{"formula": "HfZrV2Sn2", "sg": "Cmcm, #63", "xc": "DFT-r2SCAN", "average bond length from Zr to its 5 closest atoms [angstrom]": 2.882}